We ran PBE on +0%-strained GaN heterostructure with nitride monolayers ordered Al–Ga–Al–Al–Al–Al, a top layer of NbN and indium in plane 4 of the channel (remark: planes in order from the GaN) and found that its mean height of the potential barrier is 1.31 eV, its buckling height of the least buckled nitride plane is 0.58 angstrom and its 2DEG depth z_2DEG is 7.84 angstrom.